DFT results

Crystal & Symmetry & System & Method & Remark & Result \\
\hline
CdCu$_2$GeTe$_3$Se & Cm & - & r²SCAN+rVV10 & - & average vibrational frequency of the copper atoms 125 1/cm; average vibrational frequency of the cadmium atoms 95 1/cm; average vibrational frequency of the germanium atoms 179 1/cm; average vibrational frequency of the tellurium atoms 116 1/cm; average vibrational frequency of the selenium atoms 152 1/cm \\
vacancy-ordered double perovskite WCs$_2$Cl$_6$ & Fm-3m & - & r²SCAN+U+rVV10 & - & vibrational Helmholtz free energy at 50 K 25 meV/atom; vibrational Helmholtz free energy at 100 K 18 meV/atom; vibrational Helmholtz free energy at 200 K -8 meV/atom; vibrational Helmholtz free energy at 298 K -45 meV/atom; vibrational Helmholtz free energy at 600 K -201 meV/atom; vibrational Helmholtz free energy at 1000 K -469 meV/atom \\
Mo3S4 & R-3 & Mo 3d5/2 core level & HSE06 hybrid DFT & - & binding energy E$_B$ (E$_F$ = 0) 226.63 eV \\
LiC$_5$H$_3$O$_4$N$_2$·H$_2$O & P1 & - & r²SCAN+rVV10 and r²SCAN & signs depend on the cell's orientation & e31 coefficient -0.26 C m⁻²; e32 coefficient -0.24 C m⁻²; e33 coefficient -0.29 C m⁻²; e34 coefficient -0.15 C m⁻²; e35 coefficient -0.07 C m⁻²; e36 coefficient -0.19 C m⁻² \\
CrB-type TaB & - & - & r2SCAN meta-GGA & - & rms vibrational amplitude of tantalum along a single axis at T = 298 K 0.041 Å; rms vibrational amplitude of boron along a single axis at T = 298 K 0.060 Å \\
4H-SnS$_2$ & P6$_3$mc & 300 K & r²SCAN+rVV10 & - & lattice contribution to the thermal conductivity along a within one grain of size 100 nm 9.4 W m-1 K-1; intragranular κ$_{lat}$ along the b axis (grain size 100 nm) 9.4 W m-1 K-1; κ$_L$ ∥ c (within one 100 nm grain) 0.87 W m-1 K-1 \\
Ru$_2$YGe$_2$ & I4/mmm & - & r2SCAN meta-GGA & - & rms vibrational amplitude of yttrium along a single axis at T = 0 K 0.043 Å; rms vibrational amplitude of ruthenium along a single axis at T = 0 K 0.033 Å; rms vibrational amplitude of germanium along a single axis at T = 0 K 0.037 Å \\
ThCrS$_3$ & Pnma & 300 K & r2SCAN meta-GGA & - & lattice contribution to the thermal conductivity along a within one grain of size 100 nm 1.1 W m-1 K-1; intragranular κ$_{lat}$ along the b axis (grain size 100 nm) 1.6 W m-1 K-1; κ$_L$ ∥ c (within one 100 nm grain) 0.98 W m-1 K-1 \\